Crystal  System  Method  Remark  Isotropic ⁶⁹Ga hyperfine coupling a [MHz]  Axial ⁶⁹Ga hyperfine coupling b (A∥ = a + 2b) [MHz]
hexagonal GaN  cadmium replacing gallium, charge 0, spin 1/2, about Cs symmetry, nucleus: Ga with 4 N at 1.91 to 1.95 Å, 4.77 Å from the atom with the most spin, mean of 2 alike  HSE  the isotropic part lacks core polarization  -12.9  0.86